DFT results

Q: What does r2SCAN+rVV10 give for the reaction Ga* + F* + iPrOH(g) → Ga(OiPr)* + HF(g) at a top Ga atom (originally bonded to 3 F and 2 O) on fluorinated β-Ga2O3(010), with 11.6 F per nm² (1.37 nm² cell) (remark: not checked against measurements; the surface is metastable, as it has a lower form)?
A: The energy change on ligand uptake is -0.50 eV.

Q: What does ωB97M-V//r2SCAN+rVV10 give for the reaction ScCl* + F* + SiCl4(g) → ScCl2* + SiFCl3(g) at a top Sc atom (originally bonded to 6 F) on ScF3(100) surface at a six-coordinate site (periodic surface cell, 1.62 nm² in area) (remark: not checked against measurements)?
A: The energy change on ligand uptake is -0.49 eV.